TiIrSi2 (space group P21/m) / DFT-r2SCAN / unit cell dimension a: 4.685 Å / lattice parameter b: 3.981 Å / lattice constant c: 6.163 Å
ordered WS₁.₂₅Se₀.₂₅Te₀.₅ (space group Cm, No. 8), Ta(W) defect (site 2 of 4), 25% Ta doping / r2SCAN+D3(BJ) / unit cell dimension a: 26.18 Å / lattice parameter b: 3.320 Å / lattice constant c: 5.739 Å / average distance from the dopant site to its 6 nearest neighbors: 2.479 Å / ΔV/V (per-atom volumes): 1.545 %
CsKTe₃ (space group Cmc2₁, No. 36) / DFT-PBE / unit cell dimension a: 8.438 Å / lattice parameter b: 12.34 Å / lattice constant c: 8.364 Å / crystal density: 4.232 g/cm³ / nearest-neighbor distance averaged over all atoms: 3.210 Å / shortest interatomic distance d_min: 2.863 Å
3C-SiC (space group F-43m) / DFT-r2SCAN / unit cell dimension a: 4.355 Å / crystal density: 3.224 g/cm³ / nearest-neighbor distance averaged over all atoms: 1.886 Å / average nearest-neighbor distance around C (CN = 4): 1.886 Å [lab value: a = 4.348 Å (cubic), density = 3.21 g/cm³ (β (3C), 293 K)]
Li5TaO5 (space group C2/m), W substituting for Ta, 1 in 6 / DFT-PBEsol / unit cell dimension a: 9.697 Å / lattice parameter b: 3.989 Å / lattice constant c: 5.786 Å / average distance from the dopant site to its 6 nearest neighbors: 1.968 Å / ΔV/V (per-atom volumes): -0.299 %
GaAlNAs (space group R3m) / DFT-PBE / unit cell dimension a: 3.549 Å / lattice constant c: 18.27 Å
Cd2SSe (space group R-3m) / DFT-PBEsol / unit cell dimension a: 3.902 Å / lattice constant c: 19.16 Å
Fe₂Ni₃Zn (space group P4/mmm, No. 123), Pt(Ni) defect (site 2 of 4), 8.33% Pt doping / DFT-PBEsol / unit cell dimension a: 2.536 Å / lattice constant c: 20.99 Å / average distance from the dopant site to its 12 nearest neighbors: 2.577 Å / ΔV/V (per-atom volumes): 2.234 %
GeSiN₂O (space group Cc, No. 9) / DFT-PBEsol / unit cell dimension a: 9.145 Å / lattice parameter b: 5.648 Å / lattice constant c: 4.992 Å / crystal density: 3.728 g/cm³ / nearest-neighbor distance averaged over all atoms: 1.699 Å / lattice angle β of the conventional cell: 90.73 deg
ordered W₀.₅Mo₀.₅O₃ (space group P2₁, No. 4) / DFT-PBEsol / unit cell dimension a: 3.904 Å / lattice parameter b: 7.597 Å / lattice constant c: 7.379 Å / crystal density: 5.703 g/cm³ / nearest-neighbor distance averaged over all atoms: 1.778 Å / lattice angle β of the conventional cell: 90.02 deg
Ga₃P₂As (space group I4̄m2, No. 119) / DFT-PBEsol / unit cell dimension a: 3.896 Å / lattice constant c: 16.52 Å / crystal density: 4.584 g/cm³ / nearest-neighbor distance averaged over all atoms: 2.375 Å / shortest interatomic distance d_min: 2.365 Å
SnSi₂Ge₃ (space group I4̄m2, No. 119), Ga(Si) defect, 25% Ga-doped, under +1% (001) epitaxial strain / DFT-PBEsol / unit cell dimension a: 4.085 Å / lattice constant c: 17.26 Å / average distance from the dopant site to its 4 nearest neighbors: 2.458 Å / ΔV/V (per-atom volumes): 1.109 %